Within r2SCAN+rVV10, Ni5Te3 (I4/mmm) is found to have a net magnetic moment μ of 0.0 μB per atom. Within r²SCAN, Y6Pt7As5 (P-62m) is found to have a net magnetic moment μ of 0.0 μB per atom. Within r²SCAN, VRhGe (Pnma) is found to have a net magnetic moment μ of 0.0 μB per atom. Within r2SCAN+rVV10, Na2Cu4S3 (P-31m) is found to have a net magnetic moment μ of 0.0 μB per atom.